Computed values

## tetragonal TiSrO3 [I4/mcm, tetragonal], F-Al pair (FO–AlTi), charge 0, on the O site with 2 Ti at 1.96 Å and 4 Sr at 2.76 Å, atom: Al with 5 O at 1.85 to 1.91 Å and 1 F at 1.95 Å, part of the defect
HSE06 ΔSCF on r2SCAN geometries results
remark: such values missed their lab check, which had only other elements
core-level Al 2p binding-energy shift (relative to Al on Ti's site at charge -1): 0.23 eV